First-principles data

Crystal, Space group, Case, Method, Remark, Result
reaction Al(C2H5)2(EtCp)* → Al(C2H5)(EtCp)* + C2H5* on Al-terminated RuAl(100), -, -, r²SCAN+rVV10//rev-vdW-DF2, "the same calculation in rev-vdW-DF2 missed its lab check; an adsorbate's ring lies on the surface, and has nearly left its metal", activation energy (E_a) relative to the adsorbed reactant state 0.86 eV
reaction HCOOH* → HCO* + OH* on Ir(111) precovered with 1.9 (MeCp) per nm², -, in-plane cell area 1.61 nm², r²SCAN+rVV10//rev-vdW-DF2, the same calculation in rev-vdW-DF2 missed its lab check on clean surfaces' barriers; any barrier to entering the layer is left out, apparent activation energy relative to the gas-phase reactant -0.59 eV
(0001)-oriented wurtzite Al0.67Sc0.33N between short-circuited titanium-terminated TiN(111) electrodes, -, "8 cation planes thick, ordered alloy with zigzag chains of the rarer cation, rock-salt TiN strained to fit the film, abrupt single-domain model, with 1/3 H added for each outermost cation at its top interface, polarized away from the top interface", r²SCAN+rVV10, not checked against measurements, average out-of-plane polar displacement of cations relative to anions in the bulk 0.50 Å
ordered Hf0.5Zr0.5O2, #7, "nitrogen at the oxygen position neighboring aluminum at the hafnium position, polar orthorhombic phase, Hf and Zr in alternate (001) planes, charge +3, spin 1/2, on the O site with 2 Hf and 1 Zr at a mean 2.11 Å, about C1 symmetry, nucleus: Hf with 7 O at 2.08 to 2.28 Å, 3.03 Å from the atom with the most spin", HSE06, the isotropic part lacks core polarization, isotropic component of the ¹⁷⁷Hf hyperfine tensor 4.13 MHz; dipolar ¹⁷⁷Hf hyperfine coupling constant T (A∥ = a_iso + 2T) 0.68 MHz
monoclinic zirconium oxide, #14, "oxygen vacancy neighboring niobium at the zirconium position, charge +2, spin 1/2, on the O site with 3 Zr at a mean 2.09 Å, about C1 symmetry, nucleus: Zr with 6 O at 2.04 to 2.24 Å, 3.57 Å from the atom with the most spin", r²SCAN on HSE06 geometries, -, atomic spin population (Voronoi partitioning) 0.061 electrons
CaF2, Fm-3m, "La on Ca's site next to La on Ca's site, in its lowest form at each charge", DD-r²SCAN, not checked against measurements, "charge-state +1 relaxation volume, Fermi level pinned to the valence band edge 21.8 Å³; relaxation volume in charge state +1 with the Fermi level at the conduction band minimum 33.1 Å³"
a Si vacancy with added 3 H near the interface of pseudomorphic Si0.5Ge0.5 on Si(001), -, 3.4 Å into the Si from interface 1, TASK, one site in one model; the same calculation in HSE06 missed its lab check, "E_t − E_v (0/-1), Si0.5Ge0.5 0.40 eV"
amorphous gallium zinc oxide with an atomic Ga:Zn ratio of 1:5, -, "Zn atom (bonded to 4 O; 2.44 Å from the defect) at interstitial H (charge -1; as a hydroxyl; nearest metals Zn at 2.2 Å, Zn at 2.4 Å, Zn at 2.4 Å, Zn at 2.4 Å and Zn at 2.8 Å)", LAK on r²SCAN geometries, "such values missed their lab check; a learned potential made the glass; it may ionize in a larger cell; metals trap two of the electrons, and in HSE06 such forms are almost never as stable as charge +1; includes a lasting rearrangement of the glass", zinc-67 quadrupolar coupling C_Q -11.7 MHz
interstitial Ir atom in sp²-bonded a-BN, -, averaged over cells with only the lowest-energy site of each counted, PBEsol on r²SCAN geometries, not checked against measurements; the glass is a bond-switching model; the guest binds to a flaw of the glass in some cells; an electronic state is unsure, (2+/1+) CTL above the VBM 0.05 eV
zinc-blende GaAs, F-43m, "Ga on As's site next to S on As's site, charge 0, spin 1/2, about C1 symmetry, nucleus: Ga with 1 Ga at 2.43 Å and 3 As at 2.46 to 2.51 Å, 2.43 Å from the atom with the most spin", HSE06, sensitive to the k-mesh; the isotropic part lacks core polarization, A_iso(⁶⁹Ga) 183 MHz; ⁶⁹Ga anisotropic hyperfine parameter b (A∥ = a + 2b) 20.6 MHz
Ti2AlN, P63/mmc, interstitial Sn, PBEsol on r²SCAN geometries, not checked against measurements; it pushes an atom of Al off its site, "dissolution energy of Sn, referenced to bulk Sn 2.20 eV"
"Si-C scission of SiF3-CF3 by undissociated HF in water, modelling a low-k film before or after plasma exposure", -, "3 added explicit waters, c(etchant) = 1 mol/L, along the associative path", ωB97M-V/SMD//B3LYP-D4, this method missed its lab check; the change with temperature is unreliable, Δ‡G at 80 °C (greatest increase from the reactants or any preceding local minimum) 113.2 kJ/mol; common logarithm of the transition-state theory (TST) rate per bond per second in 1 molar etchant at 80 °C -3.9
a-In–Ga–Zn–O with cation ratio In:Ga:Zn = 10:1:1, -, "O atom (bonded to 2 In, 1 Ga and 1 Zn; 3.88 Å from the defect) at interstitial H (charge -1; as H on metal; nearest metals In at 1.8 Å, Ga at 2.3 Å, In at 2.9 Å, In at 2.9 Å and In at 3.7 Å)", HSE06 on r²SCAN geometries, such values missed their lab check; a learned potential made the glass; usually not the lowest form at this charge, electric quadrupole coupling constant C_Q of the O-17 nucleus -3.63 MHz
reaction Ni(EtCp)2* → Ni(cyclo[C(CHCH3)CHCHCHCH])(EtCp)* + H* on Ni/Si-terminated NiSi(111) precovered with 1.3 (EtCp) per nm², -, in-plane cell area 1.54 nm², optB88-vdW//rev-vdW-DF2, this method puts whole depositions too far uphill, ΔE_r (each adsorbed species calculated separately) -1.09 eV
SiCl3OH* → SiCl3* + OH* on tetragonal WSi2(112) (Si-terminated) with 12.9 O/nm² preadsorbed, -, in-plane cell area 1.24 nm², harmonic transition-state theory on optB88-vdW//rev-vdW-DF2, "the same calculation in rev-vdW-DF2 missed its lab check on clean surfaces' barriers; the surface itself rearranges; it may split as it lands; may include a further rebuilding of the surface; only an estimate, as no saddle converged", log10 k_f(200 °C) in s⁻¹ -4.6; log10 k_f(300 °C) in s⁻¹ -1.4; log10 k_f(400 °C) in s⁻¹ 0.9
Si2N2O, Cmc21, "F on O's site next to P on Si's site, charge -1, spin 1/2, about C1 symmetry, nucleus: Si with 1 O at 1.63 Å and 3 N at 1.70 to 1.73 Å, 4.7 Å from the atom with the most spin", r²SCAN on HSE06 geometries, this charge is never the stable one; the isotropic part lacks core polarization, isotropic HFCC of ²⁹Si -50.3 MHz; ²⁹Si anisotropic hyperfine parameter b (with A∥ = a + 2b) -2.45 MHz
SiO2/Si(001) (model 2), -, "Si dangling bond (backed by three Si, a centre of the Pb family) near the interface, 1.2 Å into the Si from interface 2, total charge 0, reaction: Si-H + NH3 → Si-NH2 + H2", HSE06, one path at one site in one model; the bonds that change differ from those named; not checked against measurements, barrier for the forward reaction 1.96 eV
"BaTiO3 in the perovskite structure with 6 Sr and 6 Zr substituting for Ba and Ti, respectively, per 8 f.u.", -, "one SQS cell, zero stress, Cc symmetry", r²SCAN+rVV10, not checked against measurements, effective coordination number (ECoN) of Sr 9.2; maximum displacement d_max of Sr from its ideal site 0.17 Å; average bond length at the Zr sites 2.089 Å; shortest nearest-neighbour bond length at Zr sites 2.055 Å; effective coordination number (ECoN) of Zr 6; maximum displacement d_max of Zr from its ideal site 0.05 Å
NbN, P-6m2, "Ni migration by the vacancy mechanism, on N's site, paired with a vacancy of N", PBEsol on r²SCAN geometries, the same calculation in r2SCAN missed its lab check, extrinsic diffusion activation energy (fixed vacancy concentration) 1.68 eV
amorphous gallium zinc oxide with an atomic Ga:Zn ratio of 5:1, -, "O atom (bonded to 3 Ga; 3.24 Å from the defect) at interstitial H (charge -1; as a hydroxyl; nearest metals Zn at 2.3 Å, Ga at 2.3 Å, Ga at 2.4 Å, Ga at 2.7 Å and Ga at 3.0 Å)", r2SCAN, "not checked against measurements; a learned potential made the glass; metals trap two of the electrons; includes a lasting rearrangement of the glass; without the cell's charged background, about 0.2 eV higher per unit of positive charge; with the core hole its sign may differ", initial-state oxygen 1s core-electron binding energy minus its mean value in the film without defects -0.44 eV; initial-state O 1s core-level binding energy shift relative to the same atom in the defect-free structure -0.10 eV
hafnium diboride (HfB2), #191, "carbon trapped by the boron vacancy, C adjacent to 3 B", r2SCAN, -, d_min(C-B) 1.77 Å; off-center displacement of C from the vacancy at the nearest ideal B site 0.00 Å
α-aluminium oxide, #167, "hydrogen interstitial defect neighboring zinc at the aluminum position, charge +2, spin 1, about C1 symmetry, nucleus: Zn with 3 O at 1.86 to 1.89 Å, part of the defect, 3.12 Å from the atom with the most spin", HSE06, the isotropic part lacks core polarization, ⁶⁷Zn isotropic hyperfine interaction A_iso -0.12 MHz; axial hyperfine parameter b(⁶⁷Zn) (where A∥ = a + 2b) 0.10 MHz
the reaction Cu(cyclo[CCHCHCHCH])* → Cu* + cyclo[CCHCHCHCH]* on Al/Cu-terminated θ-CuAl2(101), -, -, RPBE//rev-vdW-DF2, this method puts whole depositions too far uphill, ΔE_r (each adsorbed species calculated separately) -0.09 eV
"Ge-Si bond breaking by H2O, with assistance from NH3, in the water-solvated Ge(SiH3)2(OH)-SiH3 cluster model of SiGe", -, "3 added explicit waters, c(etchant) = 1 mol/L, along the associative path", ωB97M-V/SMD//B3LYP-D4, "this method missed its lab check; no saddle was found, so a constrained structure stands in for it", "ΔG of TS2 vs. separated reactants (Ge–Si cleavage, 25 °C) 120.2 kJ/mol"
silver atom in place of aluminum at the Σ5 [001](310) symmetric tilt grain boundary in L12 Al3Sc, -, 1 solute atom per 1.06 nm², PBEsol, not checked against measurements, "free-surface minus interface segregation energy per solute atom (Rice-Wang, negative = embrittling), with the most stable site on either fracture surface 0.41 eV"
F migration along the Σ9 (114)[1-10] symmetric tilt GB of bcc Mo, -, -, PBEsol, the same calculation in r2SCAN missed its lab check, excess energy of F on a substitutional site over the most favorable F configuration there 0.95 eV; interstitial F energy relative to the most stable F site there 0.00 eV
Zn at the Mo(110)/TiN(111) coincidence interface with N-terminated TiN, -, "one impurity atom per 0.98 nm², near-coincidence match of 14:13 surface cells, in-plane rotation 0.8°, misfit accommodated by straining TiN 0.2% and -2.7%", PBEsol, "the same calculation in r2SCAN missed its lab check; an idealized interface, with no sites tried inside the TiN; the fracture surfaces are metastable", "free-surface minus interface segregation energy per solute atom (Rice-Wang, negative = embrittling), with the solute on the TiN fracture surface -1.40 eV"
gaseous MoOCl(OtBu), -, name: (tert-butoxo)chlorooxomolybdenum, G0W0@ωB97X-D3(BJ)//ωB97X-D3(BJ), not checked against measurements, "electron binding energy of occupied level 25, numbered downward from the highest with degenerate levels taken together 23.0 eV; electron binding energy of occupied level 26, numbered downward from the highest with degenerate levels taken together 24.0 eV; electron binding energy of occupied level 27, numbered downward from the highest with degenerate levels taken together 25.3 eV; electron binding energy of occupied level 28, numbered downward from the highest with degenerate levels taken together 28.0 eV; electron binding energy of occupied level 29, numbered downward from the highest with degenerate levels taken together 30.8 eV"
Au(111) (clean surface), -, "ordered monolayer of the phosphonic acid C6H6F9O3P (R-PO(OH)2 → RPO3H* + ½ H2, R = 1H,1H,2H,2H-perfluorohexyl)", r²SCAN+rVV10 on rev-vdW-DF2 geometries, this kind of calculation missed its lab check; without the herringbone reconstruction, "coverage Γ of lowest E per molecule (tested at 2.29, 2.75 and 3.43) 3.43 molecules/nm²"
second intermediate in the aqueous cleavage of the Si-N bond of Si(OH)3-NHSi(OH)3 (a cluster model of silicon nitride) by OH⁻ with N(CH3)4⁺, -, "3 further explicit waters, etchant at 1 mol/L, its parts already together, associative path; at this point: adduct", B3LYP-D4/C-PCM, -, distance between the central Si and the leaving N 2.064 Å
Ga–O bond cleavage in GaF2(H2O)-OGa(OH)2(H2O) (a cluster model of Ga2O3) by H3PO4 in aqueous solution, -, "plus 3 explicit H2O, etchant conc. 1 M, route beginning with attachment of the incoming group to the metal", r²SCAN-D4/SMD//B3LYP-D4, "this method missed its lab check; the change with temperature is unreliable; the metal has fewer neighbors than in many solids, so may react far more easily than its film; the metal may hold too few waters; ωB97M-V's barriers on metals are below measured ones; forms with a further bridge, which can be much lower, were left out", common logarithm of the transition-state theory (TST) rate per bond per second in 1 molar etchant at 80 °C 8.1; common logarithm of the transition-state theory (TST) rate per bond per second in 1 molar etchant at 160 °C 9.0
β-gallia, -, "rhenium at the gallium position, charge +3, spin 1/2, on the Ga site with 6 O at a mean 2.00 Å, about Cs symmetry, nucleus: Ga with 4 O at 1.81 to 1.94 Å, 3.53 Å from the atom with the most spin, mean of 2 alike", HSE06, -, ⁶⁹Ga quadrupole coupling constant 32.4 MHz; η_EFG 0.14; atomic spin population (Voronoi partitioning) 0.001 electrons; local p-channel spin population (PAW-sphere projection) 0.001 electrons